Calculated properties

| formula | symmetry | case | method | Zr-N bond length (most elongated bond of this type) under a tensile strain of 12.5% [angstrom] | Zr-N bond length (most elongated bond of this type) under a tensile strain of 15% [angstrom] | Zr-N bond length (most elongated bond of this type) under a tensile strain of 17.5% [angstrom] | Zr-N bond length (most elongated bond of this type) under a tensile strain of 20% [angstrom] |
|---|---|---|---|---|---|---|---|
| ZrN | Fm-3m | in tension along [210], other stresses relaxed | r2SCAN meta-GGA | 2.506 | 2.560 | 2.618 | 2.678 |